Computed values

(2×1) Si(001) with H termination everywhere else, band of the Si-H stretch of SiH bonded to three Si (one mode per cell) at the reacting site after the step Si2H6(g) → Si2H5* + H* (at the two atoms of one dimer (bare Si and bare Si)), 2.4 nm² per periodic cell; rev-vdW-DF2 (remark: not checked against measurements; the product may have lower forms); infrared band strength per cell for out-of-plane polarisation 12 km/mol
amorphous SiO2 surface model (OH coverage = 4.1 nm⁻²), band of the bend of OH bonded to Si (the lower in wavenumber of 2 such; one mode per cell) at the reacting site before the step O-H* + O-Hf(C5H5)(NMe2)2* → (O)2Hf(C5H5)(NMe2)* + HNMe2 (earlier: HfCp(NMe2)3 binds at O-H and loses NMe2 as HNMe2), 1.5 nm² per periodic cell; PBEsol (remark: not checked against measurements; one small patch, and a learned potential made the glass); infrared band strength per cell for out-of-plane polarisation 12 km/mol